First-principles data

When Ba2PdTeO6 [C2/m] is calculated with r2SCAN, the mean Pd spin magnetic moment including the spin polarization it induces is 2 μ_B. When Cu<sub>6</sub>GeMoS<sub>8</sub> [P6<sub>3</sub>mc] is calculated with r2SCAN, the average Cu Bader charge is 0.55 e, the average Ge Bader charge is 1.36 e, the average Mo Bader charge is 1.36 e and the average S Bader charge is -0.75 e. We ran r2SCAN on ScMg2Pt [Cmcm] and found that its elastic constant C<sub>11</sub> is 105 GPa, its elastic constant C<sub>12</sub> is 84.7 GPa, its elastic constant C<sub>13</sub> is 61.3 GPa, its elastic constant C<sub>22</sub> is 109 GPa, its elastic constant C<sub>23</sub> is 52.8 GPa and its elastic constant C<sub>33</sub> is 111 GPa. We ran r2SCAN+U on NiVO<sub>4</sub> [Imma] and found that its ΔE<sub>hull</sub> is 128 meV per atom and its density is 4.86 g cm⁻³. We ran r2SCAN on Ta4Nb3Ni6 [R-3m] and found that its bulk resistivity times mean free path along the axis where the product is largest is 15.0 ×10⁻¹⁶ Ω m². When CoRuO<sub>4</sub> [P2<sub>1</sub>/c] is calculated with HSE06, the maximum absolute local magnetic moment on Co (atomic-sphere integration) is 2.98 μ_B, the maximum absolute local magnetic moment on Ru (atomic-sphere integration) is 1.47 μ_B and the maximum absolute local magnetic moment on O (atomic-sphere integration) is 0.11 μ_B. We ran r2SCAN on ScWSi [Pnma] and found that its perceptual lightness L* is 76, its CIELAB red-green coordinate a* is 0.00, its color parameter b* is 2 and its CIELAB chroma C* is 2. When shandite-type Co<sub>3</sub>In<sub>2</sub>S<sub>2</sub> is calculated with r2SCAN, the Re ε<sub>r</sub> at 633 nm wavelength is 3.7 and the imaginary part of the dielectric function at 633 nm is 17. We ran HSE06 on Cs<sub>2</sub>CaTe<sub>2</sub> [Ibam] and found that its calculated energy band gap is 3.06 eV. When Ti<sub>3</sub>N<sub>2</sub>S [P6<sub>3</sub>/mmc] is calculated with r2SCAN, the V<sub>zz</sub> at the N nucleus is -0.23 ×10²¹ V/m², the asymmetry parameter of the electric field gradient at N is 0.00, the unsigned quadrupole coupling constant (QCC) of N is 0.112 MHz, the position of the highest-frequency peak in the nitrogen NQR spectrum is 0.084 MHz, the V<sub>zz</sub> at the S nucleus is 3.77 ×10²¹ V/m² and the asymmetry parameter of the electric field gradient at S is 0.00. We ran r2SCAN+rVV10 on NaLiIn<sub>2</sub>Te<sub>4</sub> [I-4] and found that its indium 5s occupation number per atom is 1.1, its occupied In 5s band centre relative to the VBM is -5.56 eV, its indium 5p occupation number per atom is 1.7, its tellurium 5s occupation number per atom is 1.7, its occupied Te 5s band centre relative to the VBM is -10.19 eV and its tellurium 5p occupation number per atom is 4.6. We ran r2SCAN+rVV10 on Eu2SeBr2 [P-3m1] and found that its occupied Br 4p band centre relative to the VBM is -4.67 eV. We ran r2SCAN on ScZr<sub>2</sub>Pd<sub>3</sub> [P4/mmm] and found that its average Sc Bader charge is 1.59 e, its average Zr Bader charge is 1.49 e and its average Pd Bader charge is -1.52 e. When ScH<sub>2</sub>Cl<sub>3</sub> [P6<sub>3</sub>/mmc] is calculated with r2SCAN+rVV10, the mean atoms-in-molecules (AIM) basin volume for Sc is 9.6 Å³, the mean atoms-in-molecules (AIM) basin volume for H is 10.6 Å³ and the mean atoms-in-molecules (AIM) basin volume for Cl is 33.4 Å³. We ran r2SCAN on Mg<sub>6</sub>Pd<sub>2</sub>Bi [Immm] and found that its unscreened free-carrier plasma energy ħω_p is 3.99 eV, its unscreened plasma energy (minimum over polarisation directions) is 3.76 eV, its position of the lowest plasmon resonance is 10.82 eV, its plasmonic quality factor −ε<sub>1</sub>/ε<sub>2</sub> at 633 nm is 0.78, its solar absorptivity of the opaque material is 28 % and its visible light transmittance of a 10 nm film is 26 %. We ran r2SCAN+U on CoGaAlO<sub>4</sub> [P4<sub>1</sub>22] and found that its cobalt 3d occupation number per atom is 7.2, its occupied Co 3d band centre relative to the VBM is -2.38 eV, its gallium 4s occupation number per atom is 0.5, its occupied Ga 4s band centre relative to the VBM is -6.38 eV, its gallium 4p occupation number per atom is 0.7 and its occupied Ga 4p band centre relative to the VBM is -4.44 eV.